orthorhombic HZO (Cmmm, orthorhombic), C substituting for Zr | r2SCAN with HSE06 band edges (remark: the carriers may be the host's own; a charge may not be stable) | zero phonon line (electron capture at charge +4) 4.26 eV | relaxation energy (electron capture at charge +4) 3.32 eV | mean phonon energy (electron capture at charge +4) 36 meV | lower bound on the Huang Rhys factor (electron capture at charge +4) 92.3 | classical barrier to nonradiative capture (electron capture at charge +4) 0.07 eV
rutile TiO2 (P42/mnm), interstitial P | DD-RSH-CAM (remark: a lower state may be missing; an unsure finite-size correction; this method missed its lab check on levels) | zero phonon line (hole capture at charge +4) 3.80 eV | relaxation energy (hole capture at charge +4) 1.41 eV | mean phonon energy (hole capture at charge +4) 83 meV | lower bound on the Huang Rhys factor (hole capture at charge +4) 17.0 | classical barrier to nonradiative capture (hole capture at charge +4) 1.01 eV | emission peak if radiative (hole capture at charge +4) 2.39 eV
γ-indium monoselenide (R3m, rhombohedral), Ge substituting for Se, substitutional site 3a, coordination number 3 with In ligands, mean bond length at the site 2.65 Å | HSE06 | zero phonon line (hole capture at charge -1) 0.65 eV | relaxation energy (hole capture at charge -1) 0.24 eV | mean phonon energy (hole capture at charge -1) 12 meV | lower bound on the Huang Rhys factor (hole capture at charge -1) 19.8 | classical barrier to nonradiative capture (hole capture at charge -1) 0.18 eV | emission peak if radiative (hole capture at charge -1) 0.41 eV
cubic carbon (Fd3̄m, cubic), Y substitutional | r2SCAN with HSE06 band edges (remark: not converged with the cell's size; this method missed its lab check on levels) | zero phonon line (electron capture at charge 0) 2.81 eV | relaxation energy (electron capture at charge 0) 0.33 eV | mean phonon energy (electron capture at charge 0) 71 meV | lower bound on the Huang Rhys factor (electron capture at charge 0) 4.7 | classical barrier to nonradiative capture (electron capture at charge 0) 4.61 eV | emission width at 300 K (electron capture at charge 0) 0.39 eV
tetragonal perovskite BTO, W substituting for Ti | r2SCAN with HSE06 band edges + a polaron self-interaction correction (remark: the perfect host is probably unstable at 0 K) | zero phonon line (hole capture at charge +1) 3.07 eV | relaxation energy (hole capture at charge +1) 0.57 eV | mean phonon energy (hole capture at charge +1) 78 meV | lower bound on the Huang Rhys factor (hole capture at charge +1) 7.2 | classical barrier to nonradiative capture (hole capture at charge +1) 2.77 eV | emission width at 300 K (hole capture at charge +1) 0.52 eV
sapphire (aluminum oxide), interstitial Cu | HSE06 (remark: a lower state may be missing; the carriers may be the host's own; this method missed its lab check on levels) | zero phonon line (electron capture at charge +2) 5.34 eV | relaxation energy (electron capture at charge +2) 1.49 eV | mean phonon energy (electron capture at charge +2) 87 meV | lower bound on the Huang Rhys factor (electron capture at charge +2) 17.1 | classical barrier to nonradiative capture (electron capture at charge +2) 2.49 eV | emission peak if radiative (electron capture at charge +2) 3.85 eV
B4 zinc oxide, Sb substituting for Zn | HSE06 (remark: a charge may not be stable) | zero phonon line (electron capture at charge +3) 1.34 eV | relaxation energy (electron capture at charge +3) 0.65 eV | mean phonon energy (electron capture at charge +3) 57 meV | lower bound on the Huang Rhys factor (electron capture at charge +3) 11.4 | classical barrier to nonradiative capture (electron capture at charge +3) 0.18 eV | emission peak if radiative (electron capture at charge +3) 0.69 eV
monoclinic Al₃YN₄ (Cm, monoclinic), interstitial C, ordered alloy | HSE06 (remark: a lower state may be missing; this method missed its lab check on levels) | zero phonon line (electron capture at charge +2) 1.88 eV | relaxation energy (electron capture at charge +2) 1.53 eV
orthorhombic disilicon dinitride oxide (Cmc2₁, orthorhombic), Sn substituting for Si | r2SCAN with HSE06 band edges | zero phonon line (hole capture at charge -2) 4.47 eV | relaxation energy (hole capture at charge -2) 1.88 eV | mean phonon energy (hole capture at charge -2) 47 meV | lower bound on the Huang Rhys factor (hole capture at charge -2) 40.3 | classical barrier to nonradiative capture (hole capture at charge -2) 0.89 eV | emission width at 300 K (hole capture at charge -2) 0.82 eV
zircon-type ZrSiO₄, interstitial Na | HSE06 (remark: a lower state may be missing; the carriers may be the host's own; this method missed its lab check on levels) | zero phonon line (hole capture at charge 0) 5.73 eV | relaxation energy (hole capture at charge 0) 0.60 eV | mean phonon energy (hole capture at charge 0) 95 meV | lower bound on the Huang Rhys factor (hole capture at charge 0) 6.3 | classical barrier to nonradiative capture (hole capture at charge 0) 10.91 eV | emission peak if radiative (hole capture at charge 0) 5.12 eV
hexagonal gallium nitride, Ir substituting for Ga | HSE06 | zero phonon line (electron capture at charge +2) 1.85 eV | relaxation energy (electron capture at charge +2) 0.63 eV | mean phonon energy (electron capture at charge +2) 80 meV | lower bound on the Huang Rhys factor (electron capture at charge +2) 7.9 | classical barrier to nonradiative capture (electron capture at charge +2) 0.59 eV | emission peak if radiative (electron capture at charge +2) 1.22 eV
rhombohedral PZT 50/50 (R3m, rhombohedral), interstitial Cr | r2SCAN with HSE06 band edges (remark: a lower state may be missing) | zero phonon line (hole capture at charge +2) 1.94 eV | relaxation energy (hole capture at charge +2) 0.53 eV | mean phonon energy (hole capture at charge +2) 52 meV | classical barrier to nonradiative capture (hole capture at charge +2) 0.93 eV | emission width at 300 K (hole capture at charge +2) 0.45 eV
α-silicon nitride (P31c, trigonal), Al substituting for Si, Wyckoff 6c, CN = 4 (N), d_avg = 1.73 Å | DD-RSH-CAM (remark: a lower state may be missing; this method missed its lab check on levels) | zero phonon line (electron capture at charge 0) 5.85 eV | relaxation energy (electron capture at charge 0) 1.00 eV | mean phonon energy (electron capture at charge 0) 90 meV | lower bound on the Huang Rhys factor (electron capture at charge 0) 11.1 | classical barrier to nonradiative capture (electron capture at charge 0) 5.86 eV | emission peak if radiative (electron capture at charge 0) 4.85 eV
m-hafnia, Re substituting for Hf | HSE06 | zero phonon line (hole capture at charge 0) 2.96 eV | relaxation energy (hole capture at charge 0) 1.43 eV | mean phonon energy (hole capture at charge 0) 55 meV | lower bound on the Huang Rhys factor (hole capture at charge 0) 25.9 | classical barrier to nonradiative capture (hole capture at charge 0) 0.41 eV | emission peak if radiative (hole capture at charge 0) 1.53 eV
cubic STO (Pm3̄m, cubic), interstitial Cu | r2SCAN with HSE06 band edges (remark: a lower state may be missing) | zero phonon line (electron capture at charge +3) 2.09 eV | relaxation energy (electron capture at charge +3) 0.97 eV | mean phonon energy (electron capture at charge +3) 78 meV | lower bound on the Huang Rhys factor (electron capture at charge +3) 12.5 | classical barrier to nonradiative capture (electron capture at charge +3) 0.32 eV | emission width at 300 K (electron capture at charge +3) 0.68 eV
2H-tungsten disulfide (P6₃/mmc, hexagonal), H substituting for S | HSE06 (remark: this method missed its lab check on levels) | zero phonon line (hole capture at charge -1) 0.96 eV | relaxation energy (hole capture at charge -1) 0.07 eV | emission peak if radiative (hole capture at charge -1) 0.90 eV | emission width at 300 K (hole capture at charge -1) 0.14 eV
h-boron nitride (P6₃/mmc, hexagonal), As substituting for N | DD-RSH-CAM | zero phonon line (electron capture at charge +1) 5.47 eV | relaxation energy (electron capture at charge +1) 0.59 eV | mean phonon energy (electron capture at charge +1) 111 meV | classical barrier to nonradiative capture (electron capture at charge +1) 10.14 eV | emission peak if radiative (electron capture at charge +1) 4.88 eV | emission width at 300 K (electron capture at charge +1) 0.61 eV
B-Nb2O5 (C2/c), As on Nb's site | r2SCAN with HSE06 band edges | zero phonon line (hole capture at charge -2) 2.74 eV | relaxation energy (hole capture at charge -2) 0.80 eV | mean phonon energy (hole capture at charge -2) 74 meV | lower bound on the Huang Rhys factor (hole capture at charge -2) 10.8 | classical barrier to nonradiative capture (hole capture at charge -2) 1.18 eV | emission width at 300 K (hole capture at charge -2) 0.61 eV
triclinic Ge₄Se₃S (P1̄, triclinic), Al substituting for Ge, ordered alloy, 2i site coordinated by 1 S and 2 Se, mean distance 2.53 Å | r2SCAN+rVV10 with HSE06 band edges (remark: a charge may not be stable; this method missed its lab check on levels) | zero phonon line (hole capture at charge -1) 0.79 eV | relaxation energy (hole capture at charge -1) 0.34 eV | mean phonon energy (hole capture at charge -1) 18 meV | lower bound on the Huang Rhys factor (hole capture at charge -1) 18.8 | classical barrier to nonradiative capture (hole capture at charge -1) 0.15 eV | emission width at 300 K (hole capture at charge -1) 0.32 eV
B3 aluminum arsenide, I substituting for As | DD-RSH-CAM (remark: a charge may not be stable) | zero phonon line (hole capture at charge +1) 1.77 eV | relaxation energy (hole capture at charge +1) 0.55 eV | mean phonon energy (hole capture at charge +1) 24 meV | lower bound on the Huang Rhys factor (hole capture at charge +1) 22.7 | classical barrier to nonradiative capture (hole capture at charge +1) 0.68 eV | emission peak if radiative (hole capture at charge +1) 1.22 eV
monoclinic Al₇ScN₈ (Cm, monoclinic), interstitial C, ordered alloy | r2SCAN with HSE06 band edges (remark: a lower state may be missing) | zero phonon line (hole capture at charge 0) 2.78 eV | relaxation energy (hole capture at charge 0) 0.82 eV | mean phonon energy (hole capture at charge 0) 118 meV | lower bound on the Huang Rhys factor (hole capture at charge 0) 7.0 | classical barrier to nonradiative capture (hole capture at charge 0) 1.17 eV | emission width at 300 K (hole capture at charge 0) 0.74 eV
YAG garnet, C substituting for Y | DD-RSH-CAM (remark: this method missed its lab check on levels) | zero phonon line (hole capture at charge 0) 4.96 eV | relaxation energy (hole capture at charge 0) 2.65 eV | mean phonon energy (hole capture at charge 0) 104 meV | lower bound on the Huang Rhys factor (hole capture at charge 0) 25.3 | classical barrier to nonradiative capture (hole capture at charge 0) 0.51 eV | emission peak if radiative (hole capture at charge 0) 2.31 eV
zinc-blende gallium phosphide, W substituting for Ga | HSE06 | zero phonon line (electron capture at charge +1) 1.23 eV | relaxation energy (electron capture at charge +1) 0.09 eV | emission peak if radiative (electron capture at charge +1) 1.14 eV | emission width at 300 K (electron capture at charge +1) 0.16 eV
PbZrO3 (Pbam), Sr on Pb's site, on the 4h site with 8 O neighbours at a mean 2.73 Å | r2SCAN with HSE06 band edges (remark: may be too deep) | zero phonon line (hole capture at charge -2) 3.46 eV | relaxation energy (hole capture at charge -2) 0.70 eV | mean phonon energy (hole capture at charge -2) 43 meV | classical barrier to nonradiative capture (hole capture at charge -2) 2.70 eV | emission width at 300 K (hole capture at charge -2) 0.50 eV
4H-SiC (P63mc), Ta on Si's site, on the 2a site with 4 C neighbours at a mean 1.88 Å | r2SCAN with HSE06 band edges + a polaron self-interaction correction | zero phonon line (hole capture at charge 0) 2.34 eV | relaxation energy (hole capture at charge 0) 0.34 eV | mean phonon energy (hole capture at charge 0) 80 meV | lower bound on the Huang Rhys factor (hole capture at charge 0) 4.2 | classical barrier to nonradiative capture (hole capture at charge 0) 2.94 eV | emission width at 300 K (hole capture at charge 0) 0.41 eV
monoclinic Al₇GaN₈ (Cm, monoclinic), Zr substituting for Ga, ordered alloy | HSE06 (remark: a lower state may be missing; this method missed its lab check on levels) | zero phonon line (hole capture at charge 0) 4.55 eV | relaxation energy (hole capture at charge 0) 0.81 eV | mean phonon energy (hole capture at charge 0) 79 meV | lower bound on the Huang Rhys factor (hole capture at charge 0) 10.2 | classical barrier to nonradiative capture (hole capture at charge 0) 4.33 eV | emission peak if radiative (hole capture at charge 0) 3.74 eV
zinc-blende aluminum phosphide, Cr substituting for Al | DD-RSH-CAM (remark: this method missed its lab check on levels) | zero phonon line (electron capture at charge 0) 1.25 eV | relaxation energy (electron capture at charge 0) 0.26 eV | mean phonon energy (electron capture at charge 0) 43 meV | lower bound on the Huang Rhys factor (electron capture at charge 0) 5.9 | classical barrier to nonradiative capture (electron capture at charge 0) 0.96 eV | emission peak if radiative (electron capture at charge 0) 0.99 eV
rutile MgF2 (P42/mnm), Mo on Mg's site | HSE06 | zero phonon line (electron capture at charge +2) 6.78 eV | relaxation energy (electron capture at charge +2) 1.65 eV | mean phonon energy (electron capture at charge +2) 73 meV | lower bound on the Huang Rhys factor (electron capture at charge +2) 22.6 | classical barrier to nonradiative capture (electron capture at charge +2) 3.98 eV | emission peak if radiative (electron capture at charge +2) 5.13 eV
zinc-blende boron arsenide, Hf substituting for B | HSE06 (remark: this method missed its lab check on levels) | zero phonon line (hole capture at charge 0) 1.38 eV | relaxation energy (hole capture at charge 0) 0.56 eV | mean phonon energy (hole capture at charge 0) 20 meV | classical barrier to nonradiative capture (hole capture at charge 0) 0.30 eV | emission peak if radiative (hole capture at charge 0) 0.82 eV | emission width at 300 K (hole capture at charge 0) 0.41 eV
zinc-blende ZnSe (F4̄3m, cubic), interstitial Ni | r2SCAN with HSE06 band edges (remark: a lower state may be missing) | zero phonon line (hole capture at charge 0) 1.36 eV | relaxation energy (hole capture at charge 0) 0.30 eV | mean phonon energy (hole capture at charge 0) 23 meV | lower bound on the Huang Rhys factor (hole capture at charge 0) 12.8 | classical barrier to nonradiative capture (hole capture at charge 0) 0.95 eV | emission width at 300 K (hole capture at charge 0) 0.30 eV
alpha-aluminium fluoride, As substituting for F | r2SCAN with HSE06 band edges | zero phonon line (hole capture at charge 0) 5.45 eV | relaxation energy (hole capture at charge 0) 1.48 eV | mean phonon energy (hole capture at charge 0) 63 meV | lower bound on the Huang Rhys factor (hole capture at charge 0) 23.3 | classical barrier to nonradiative capture (hole capture at charge 0) 2.67 eV | emission width at 300 K (hole capture at charge 0) 0.79 eV
alpha-quartz silica, Bi substituting for Si | DD-RSH-CAM (remark: this method missed its lab check on levels) | zero phonon line (electron capture at charge 0) 5.80 eV | relaxation energy (electron capture at charge 0) 1.72 eV | mean phonon energy (electron capture at charge 0) 85 meV | classical barrier to nonradiative capture (electron capture at charge 0) 2.43 eV | emission peak if radiative (electron capture at charge 0) 4.09 eV | emission width at 300 K (electron capture at charge 0) 0.93 eV